First-principles data

DFT-HSE06 gives Nb3 O8 V1 (Cmmm) (uniaxial strain ε = +2.4% along [001]) a calculated VBM–CBM gap of 0.0 eV.
DFT-PBE predicts that Ir1 Ru3 (Imm2) has a calculated VBM–CBM gap of 0.0 eV.
GW (G0W0@PBE) predicts that As1 S3 Tl3 (R3m) ((11-20) plane strained biaxially by +1%) has a calculated VBM–CBM gap of 1.4 eV.
HSE06@PBE gives Ge1 N2 O1 Si1 (Cm) (uniaxial strain ε = +1.5% along [010]) a calculated VBM–CBM gap of 4.8 eV.